Simulation summary

According to HSE06-D3(BJ) on r2SCAN+rVV10 geometries, one S atom on free-standing graphene with a single C vacancy whose 3 rim atoms are replaced by N (remark: r2SCAN+rVV10 missed the one such barrier measured; bonds of the sheet break open; partly strain, at r2SCAN+rVV10's lattice constant) has a TS energy for crossing the sheet (free-atom reference) of 1.11 eV and a penetration TS energy referenced to an adatom on the defect-free sheet of 1.64 eV. At the DFT-r2SCAN level, an O atom (bonded to 2 In and 2 Zn; 2.75 Å from the defect) at interstitial H (charge -1; as H on metal; nearest metals In at 1.9 Å, In at 2.0 Å, Zn at 2.8 Å, In at 2.9 Å and Zn at 3.1 Å) in a-In-Zn-O (cation ratio In:Zn = 1:2) (remark: such values missed their lab check; a learned potential made the glass; usually not the lowest form at this charge) shows a C_Q (e²qQ/h) of ¹⁷O of -2.93 MHz and an asymmetry ηQ of the quadrupole coupling tensor of 0.87. At the ωB97M-V/SMD//B3LYP-D4 level, the first intermediate in the aqueous cleavage of the Si-H bond of SiH2(GeH3)-H (a cluster model of SiGe) by OH⁻ with N(CH3)4⁺ (3 further explicit waters, etchant at 1 mol/L, its parts already together, associative path; at this point: adduct) shows a bond order (Wiberg) of the Si–H linkage to the departing fragment of 0.91, a central Si atomic charge (IAO) of 0.82 e, an intrinsic atomic orbital (IAO) charge of the departing hydrogen of -0.17 e and a Si-O Wiberg bond order (new bond) of 0.52. At the RPBE + harmonic transition-state theory on rescaled rev-vdW-DF2 geometries and vibrations level, hydrogen ingress at the (100) face of rhodium (9 H per cell (15.5 nm⁻²), the most weakly adsorbed one diffusing from its most stable surface site to the most stable site within 2.15 Å depth while the others stay on the surface, no tunneling) (remark: not checked against measurements) shows a decimal logarithm of the rate constant k in reciprocal seconds at 200 °C of 4.6, a decimal logarithm of the rate constant k in reciprocal seconds at 300 °C of 6.1 and a decimal logarithm of the rate constant k in reciprocal seconds at 400 °C of 7.1. At the rev-vdW-DF2 level, SiHCl3 adsorbed on Si-terminated C54-TiSi2(111) precovered with 5.9 I per nm² (1.36 nm² cell) (remark: this method missed its lab check on clean surfaces; the layer has a lower arrangement that the search missed) shows a chemisorption or physisorption energy (negative if bound) of -0.38 eV. At the harmonic transition-state theory on r2SCAN+rVV10//rev-vdW-DF2 level, the reaction SiBrI3* → SiI3* + Br* on Si-terminated Mo5Si3(110) (remark: the same calculation in rev-vdW-DF2 missed its lab check on barriers) shows a log10(kf/s⁻¹) at 200 °C of 6.9, a log10(kf/s⁻¹) at 300 °C of 7.9, a log10(kf/s⁻¹) at 400 °C of 8.7, a 300 °C reverse rate constant per site at unit coverages, log10(k/s⁻¹) of 4.6 and a reactive sticking coefficient at 300 °C (log10) of 0.0. At the harmonic transition-state theory on r2SCAN+rVV10//rev-vdW-DF2 level, AlCl* → Al* + Cl* bond scission on Al/Rh-terminated RhAl (110) pre-covered with 7.9 P nm⁻² (periodic surface cell of 1.01 square nanometres) (remark: the same calculation in rev-vdW-DF2 missed its lab check on clean surfaces' barriers; the surface itself rearranges; the layer rearranges into a lower form than its reference; the layer has a lower arrangement that the search missed; the barrier may be too high, as the path starts above the reactants' lowest state; counts from the reactant's rearranged layer; the top may be too high, as its layer is in a higher form than the reactant's; the search may have missed a lower arrangement of the layer) shows a log10(kf/s⁻¹) at 200 °C of -12.0, a log10(kf/s⁻¹) at 300 °C of -7.7 and a log10(kf/s⁻¹) at 400 °C of -4.6. According to rev-vdW-DF2, an ordered monolayer of the carboxylic acid C11H5F17O2 (R-COOH → RCOO* + ½ H2, R = 1H,1H,2H,2H-perfluorodecyl) on pristine RuAl(110) (coverage 2.66 molecules nm⁻², 1 per surface cell) (remark: this kind of calculation missed its lab check; r2SCAN+rVV10's magnetism here may be an artefact; such changes were mostly too negative) has a work function change upon coating of -0.51 eV. At the r2SCAN+rVV10 level, wurtzite AlN alloyed with Ga and Gd at 4.17% and 4.17% of the cation sites, respectively (single-domain, fully relaxed Al₄₄Ga₂Gd₂N₄₈ supercell, one special quasi-random structure) (remark: not checked against measurements) shows a C11 of 375 GPa, a C12 of 140 GPa, a C13 of 111 GPa, a C33 of 361 GPa and a C44 of 111 GPa. At the transition-state theory on HSE06-D3(BJ)//r2SCAN+rVV10 level, the ligand transfer F* + Ga(CH3)3 → CH3* + GaF(CH3)2, which hands CH3 to a top Zr atom (originally bonded to 5 F and 3 O) on fluorinated (1̄11) surface of monoclinic ZrO₂ with 18.0 F atoms per nm² (in-plane supercell area: 1.33 nm2) (remark: r2SCAN+rVV10 missed its lab check on barriers; a lower path may exist; the products lie above the transition state; the starting site has a lower form; the surface is metastable, as it has a lower form) shows a log10 of the rate per vacant site in s⁻¹ for barrier crossing from the gas phase, 1 Torr and 150 °C of -1.6, a log10 of the rate per vacant site in s⁻¹ for barrier crossing from the gas phase, 1 Torr and 250 °C of -1.4, a log10 of the rate per vacant site in s⁻¹ for barrier crossing from the gas phase, 1 Torr and 350 °C of -1.2, a log10 of the kinetic constant in s⁻¹ for the adsorbed molecule passing over the barrier at 150 °C of 3.7, a log10 of the kinetic constant in s⁻¹ for the adsorbed molecule passing over the barrier at 250 °C of 5.1 and a log10 of the kinetic constant in s⁻¹ for the adsorbed molecule passing over the barrier at 350 °C of 6.1. At the r2SCAN-D4//ωB97X-D3(BJ) (ωB97X-V for some structures) level, the gas-phase ligand exchange RuCl4 + Si2H6 → RuHCl3 + SiH3SiH2Cl (remark: not checked against measurements; a ground state's spin is unsure; a lower saddle may exist) shows a Δ‡H at 298 K (singlet PES, referenced to separated reactants) of 51.8 kJ/mol. According to DFT-r2SCAN, I trapped at a vacancy of Al in tetragonal TiAl₃ (I4/mmm, tetragonal) (most favorable of the nonequivalent Al sites, I surrounded by 4 Ti and 8 Al atoms) (remark: not checked against measurements; the lowest interstitial has a host atom off its site, which may take a high barrier to reach; a lower, broken-up form of the interstitial isn't counted; includes the vacancy's move to another kind of site) has an Eb of interstitial I to the vacancy (no ZPE, Eb > 0 for attraction) of 5.44 eV and a binding energy Eb between the vacancy and the I interstitial (zero-point vibrations included, positive if binding is favourable) of 5.44 eV.